Simulation summary

r2SCAN ΔSCF run on 4H-SiC, Cl incorporated on the C sublattice complexed with Sc incorporated on the Si sublattice (Cl_C–Sc_Si), 4H polytype, charge -2, on the C site with 4 Si at 1.88 to 1.90 Å and the Si site with 4 C at 1.88 to 1.89 Å, atom: Cl with 3 Si at 2.12 to 2.57 Å and 1 Sc at 2.31 Å, part of the defect (remark: such values missed their lab check, which had only other elements) finished: core-level Cl 2p binding-energy shift (relative to Cl on C's site at charge +3) = -3.08 eV, initial-state part of the Cl 2p shift (relative to Cl on C's site at charge +3) = -3.27 eV, final-state (screening) part of the Cl 2p shift (relative to Cl on C's site at charge +3) = 0.19 eV